DFT results

Ga2PSb in I-42d, (110) surface, 12.3 Å film by HSE06 hybrid DFT => calculated smallest direct gap 1.817 eV
PbFe2SnO6 (110) surface in Pmn2_1, 8.9 Å thick film by HSE06 hybrid DFT (remark: not the ground state; doubtful) => electron affinity 5.13 eV
ZrNb3N4 in P-6m2 by r2SCAN meta-GGA => lattice constant a 3.013 Å, lattice constant c 11.15 Å, density 8.068 g/cm³, mean distance to the nearest neighbour 2.213 Å, shortest distance between two atoms 2.190 Å
IrIn2O6 in P4_2/mnm by r2SCAN+D3(BJ) => density of states within about 0.4 eV of the Fermi level 0.355 states/eV per atom, spin polarisation near the Fermi level 35.87 %, largest spin moment on one atom 0.506 μB
MnFe2Ge, (110) thin film, t ≈ 8 Å, outermost Fe atoms replaced with Ru by PBEsol+DMFT => largest lasting moment of a d shell in the paramagnet 1.902 μB, largest instantaneous moment of a d shell 2.679 μB
CsAgBr2 (001) surface in P4/nmm, 10.1 Å thick film by PBEsol+D3(BJ) => electron affinity 3.19 eV
Fe2HfSi2 in Pbcm by HSE06 hybrid DFT => calculated band gap 0.00 eV
Ca2Al2O5 in Ima2 by HSE06 hybrid DFT => calculated band gap 5.27 eV
NbOCl2Br in C2 by DFT-LDA => calculated widest gap near the Fermi level 2.172 eV, calculated gap between filled and empty levels 2.172 eV
chalcopyrite ZnSiP2, iridium substitutional on silicon (IrSi), substitution level 1/10 by optB88-vdW => net spin moment of the cell 0.995 μB, largest spin moment on one atom 0.314 μB
Mn3FeNi2 in P4/mmm by DFT (PBEsol) => lattice constant a 2.850 Å, lattice constant c 8.431 Å, density 8.194 g/cm³, mean distance to the nearest neighbour 2.449 Å, shortest distance between two atoms 2.428 Å
Ba2ZrGeO6 in Fm-3m, neutral copper in an interstitial position (Cu_{i}), 40-atom host supercell, chemical potentials taken from the elemental phases by r2SCAN+D3(BJ)-ATM => formation energy 7.19 eV
4H-ZnS in P6_3mc, ruthenium substitutional on zinc (RuZn) (site 2 of 2), substitution level 1/16 by r2SCAN+rVV10 => substitution energy 3.43 eV
Ta3Sn in Pm-3n by HISS => density of states within about 0.4 eV of the Fermi level 0.730 states/eV per atom
HfGeO4 (100) surface in P-42_1m, 6.9 Å thick film by HISS => ionization potential 9.47 eV
AuSn2Sb (11-20) surface in R-3m, 8.4 Å thick film by DFT (PBEsol) => work function 4.41 eV